A (100)-oriented surface of orthorhombic K2 Pd1 S2 in Immm, No. 71 (5.4 Å thin film) was studied in MACE-MPA-0 (machine-learned potential), where its surface energy σ equals 0.68 J m⁻².
A neutral Te vacancy (site 2 of 4) in Hf2ZrSe2Te4 in P3m1 (36-atom cell) was studied in r2SCAN, where its density of electronic states g(E) within roughly 0.4 eV on either side of the Fermi level equals 0.271 states/eV per atom.
Within HSE06, a Bi atom occupying a Sb lattice site in orthorhombic Cu1 La2 S5 Sb1 in Ima2, No. 46 (1 of 4 replaced) is found to have an energy of substitution of 0.05 eV.
Within PBEsol+DMFT, a Fe atom occupying a Mg lattice site in anti-bixbyite Mg3N2 (1 of 24 replaced) is found to have a highest long-lived on-site d-electron moment in the paramagnetic (PM) phase of 3.786 μ_B and a maximum instantaneous local moment of a d shell of 3.825 μ_B.
Within HSE12, the (001) surface of La2Ni3Si2 in C2/m (11.9 Å film) (remark: doubtful: it includes the strain energy of another functional's geometry) is found to have a surface energy σ of 1.29 J m⁻².
monoclinic Br6 Ca2 Hg1 in C2/m, No. 12 was studied in rVV10, where its polycrystalline shear modulus in the Voigt-Reuss-Hill approximation equals 8.06 GPa, its aggregate Young's modulus Y (VRH) equals 21.22 GPa and its Poisson's ratio (Hill) equals 0.316.
Within r2SCAN, Co substituting for Rh in V6RhPt in Pm-3 (1 in 4) is found to have an a of 4.750 Å, an average bond length at the dopant site (12 nearest neighbors) of 2.610 Å and a per-atom volume change ΔV/V0 of -0.925 %.
A Fe atom occupying a Co lattice site (site 4 of 4) in rhombohedral Co1 Ir1 in R3m, No. 160 (6.25% Fe doping) was studied in PBEsol (remark: not the ground state), where its density of electronic states g(E) within roughly 0.4 eV on either side of the Fermi level equals 1.224 states/eV per atom, its spin polarisation near the Fermi level equals -17.48 %, its net μ_spin per cell equals 27.17 μ_B and its largest single-site spin moment (m_max) equals 2.567 μ_B.
Bi substituting for Te (site 5 of 6) in Cd5ZnTe6 in Pm (1 in 12) was studied in HSE06 (remark: doubtful: the run may have ended in a false, metastable or unconverged electronic or spin state), where its calculated maximum bandgap in the neighbourhood of the Fermi energy equals 0.883 eV.
An Au atom occupying a Pt lattice site in tetragonal Cr1 Pd6 Pt1 in P4/mmm, No. 123 (1 of 4 replaced) was studied in HSE06 (remark: doubtful), where its net μ_spin per cell equals 8.166 μ_B.
A (110)-oriented surface of cubic Co2 Si1 Zn1 in Fm-3m, No. 225 (7.9 Å thin film) was studied in LDA (remark: doubtful: it includes the strain energy of another functional's geometry), where its surface energy σ equals 2.15 J m⁻².
An In atom occupying a Mg lattice site (next to 2 Ag, 9 Mg and 3 Rh) in monoclinic Ag1 Mg3 Rh1 in C2/c, No. 15 (1 of 18 replaced) was studied in r2SCAN, where its energy of substitution equals -0.13 eV.
rhombohedral C5 Si4 W1 in R3m, No. 160 was studied in r²SCAN+SOC, where its density of electronic states g(E) within roughly 0.4 eV on either side of the Fermi level equals 0.231 states/eV per atom.
The (10-10) surface of HfRhAs in P-62m (5.7 Å film) was studied in HSE06 (remark: doubtful: it includes the strain energy of another functional's geometry), where its surface energy σ equals 2.06 J m⁻².
A (11-20)-oriented surface of rhombohedral Cd3 Mg2 S4 Te1 in R3m, No. 160 (8.3 Å thin film) was studied in LDA, where its ionisation energy equals 5.91 eV.
A (010)-oriented surface of monoclinic Ni1 O4 W1 in P2/c, No. 13 (16.9 Å thin film) was studied in HLE16 (remark: not the ground state), where its ionisation energy equals 9.64 eV.